DFT results

compound	system	method	remark	kt² [%]
wz-GaN:Li,Nb with 16.7% Li and 16.7% Nb as percentages of all cation sites	stress-free, Ga32Li8Nb8N48 SQS supercell, one configuration	DFT-r2SCAN	not checked against measurements; the gap is narrow, which makes responses unsure	2.4
wurtzite AlN with 16.7% Sb on the cation sublattice	stress-free, Al40Sb8N48 SQS supercell, one configuration	r2SCAN+rVV10	this method missed its lab check	1.5
wurtzite AlN co-doped with Hf on 4.17% of cation sites and C on 4.17% of anion sites	stress-free, Al46Hf2C2N46 SQS supercell, one configuration	DFT-r2SCAN	the same calculation in r2SCAN+rVV10 missed its lab check	9.6
wz-AlN:Zn,Si with 8.33% Zn and 8.33% Si as percentages of all cation sites	(0001) growth plane, 0% biaxial strain, disorder represented by a single quasi-random Al40Zn4Si4N48 supercell	DFT (LDA)	the same calculation in r2SCAN+rVV10 missed its lab check	6.8
wurtzite AlN with 33.3% In on the cation sublattice	stress-free, Al32In16N48 SQS supercell, one configuration	DFT (LDA)	the same calculation in r2SCAN+rVV10 missed its lab check	5.5
wz-GaN:Ca,Ti with 12.5% Ca and 12.5% Ti as percentages of all cation sites	stress-free, Ga36Ca6Ti6N48 SQS supercell, one configuration	DFT-r2SCAN	not checked against measurements	3.6
wurtzite AlN with 33.3% Y on the cation sublattice	(0001) growth plane, 0% biaxial strain, disorder represented by a single quasi-random Al32Y16N48 supercell	DFT (LDA)	the same calculation in r2SCAN+rVV10 missed its lab check	16.3
wurtzite Al0.67Sc0.33N with 8.33% La on the cation sublattice	(0001) growth plane, 0% biaxial strain, disorder represented by a single quasi-random Al28Sc16La4N48 supercell	DFT-PBEsol	the same calculation in r2SCAN+rVV10 missed its lab check	18.9
wurtzite GaN	(0001) film at 0% biaxial strain	DFT-PBEsol	not checked against measurements	1.5
wurtzite AlN with 16.7% Sc on the cation sublattice	(0001) growth plane, 0% biaxial strain, disorder represented by a single quasi-random Al40Sc8N48 supercell	DFT (LDA)	the same calculation in r2SCAN+rVV10 missed its lab check	14.9
wurtzite AlN with 4.17% B on the cation sublattice	(0001) growth plane, 0% biaxial strain, disorder represented by a single quasi-random Al46B2N48 supercell	r2SCAN+rVV10	this method missed its lab check	6.2
wurtzite GaN with Ti on 18.8% of the cation sites and compensating vacancies on 6.25% of the cation sites	stress-free, one quasi-random Ga36Ti9N48 cell	DFT-r2SCAN	not checked against measurements	2.9
wz-AlN:Ca,Hf with 8.33% Ca and 8.33% Hf as percentages of all cation sites	(0001) growth plane, +1% biaxial strain, disorder represented by a single quasi-random Al40Ca4Hf4N48 supercell	DFT-r2SCAN	the same calculation in r2SCAN+rVV10 missed its lab check	12.1
wz-AlN:Ca,Hf with 16.7% Ca and 16.7% Hf as percentages of all cation sites	(0001) growth plane, -1% biaxial strain, disorder represented by a single quasi-random Al32Ca8Hf8N48 supercell	r2SCAN+rVV10	this method missed its lab check	8.3
wurtzite Al0.75Sc0.25N with Ca on 2.08% of the cation sites and Si on 2.08% of the cation sites	stress-free, one quasi-random Al34Sc12SiCaN48 cell	DFT-HSE06	the same calculation in r2SCAN+rVV10 missed its lab check	15.1
wz-AlN:Mg,Ti with 16.7% Mg and 16.7% Ti as percentages of all cation sites	(0001) growth plane, +1% biaxial strain, disorder represented by a single quasi-random Al32Mg8Ti8N48 supercell	r2SCAN+rVV10	this method missed its lab check	16.9
wurtzite AlN with Gd on 8.33% of the cation sites	(0001) film at +3% biaxial strain, one quasi-random Al44Gd4N48 cell	DFT-r2SCAN	the same calculation in r2SCAN+rVV10 missed its lab check	15.5
wurtzite Al0.67Sc0.33N co-doped with Zn on 4.17% of cation sites and O on 4.17% of anion sites	stress-free, Al30Sc16Zn2N46O2 SQS supercell, one configuration	DFT (LDA)	the same calculation in r2SCAN+rVV10 missed its lab check	31.1
wz-GaN:Mg,Hf with 16.7% Mg and 16.7% Hf as percentages of all cation sites	(0001) growth plane, +2% biaxial strain, disorder represented by a single quasi-random Ga32Mg8Hf8N48 supercell	DFT (LDA)	not checked against measurements	19.1
w-Zn0.67Mg0.33O with 2.08% Zr and 2.08% compensating vacancies on the cation sublattice	stress-free, Zn30Mg16ZrO48 SQS supercell, one configuration	DFT-HSE06	not checked against measurements	16.9
wurtzite GaN with Li on 8.33% of the cation sites and Si on 16.7% of the cation sites	stress-free, one quasi-random Ga36Si8Li4N48 cell	DFT-HSE06	not checked against measurements	1.7
wurtzite Al0.83Sc0.17N with 12.5% La on the cation sublattice	stress-free, Al34Sc8La6N48 SQS supercell, one configuration	DFT-r2SCAN	the same calculation in r2SCAN+rVV10 missed its lab check	11.6
wurtzite AlN with 4.17% Nd on the cation sublattice	stress-free, Al46Nd2N48 SQS supercell, one configuration	DFT-r2SCAN	the same calculation in r2SCAN+rVV10 missed its lab check	6.4
wurtzite AlN with 8.33% La on the cation sublattice	stress-free, Al44La4N48 SQS supercell, one configuration	DFT-HSE06	the same calculation in r2SCAN+rVV10 missed its lab check	6.5